At the PET-OMat-S (machine-learned potential) level, Mg6ZnO7 [R-3m] (at 8 GPa) shows an atomic volume of 9.3 Å³ per atom.